DFT results

1. Be3SO2 (Cmc21): HSE06 volume 8.9 Å³/atom
2. Nb (Fddd), +1.5% biaxial strain in the (010) plane, other dimensions held: WC calculated band gap 0.00 eV [experiment: unstrained Nb (Im-3m): band gap = 0 eV (a metal, no gap)]